compound, space group, system, theory, remark, result
AgCu4, I4/mmm, "(110) surface, 7.5 Å film", GAM, doubtful: it includes the strain energy of another functional's geometry, specific surface energy 1.10 J/m^2
RuCoGaSi, F-43m, "neutral gallium-on-silicon antisite defect (GaSi), 32-atom supercell, referenced to the pure elements", mBEEF, doubtful: it includes the strain energy of another functional's geometry, formation energy -0.26 eV
TaWCN, P-6m2, -, PET-OMAD-S (machine-learned potential), -, compression modulus 336 GPa
Na2AgSbCl6, R3, "neutral oxygen at an interstitial site (O_i), 40-atom supercell", mBEEF, -, theoretical largest spacing between adjacent energy levels near the Fermi level 2.423 eV; theoretical E_LUMO − E_HOMO 2.423 eV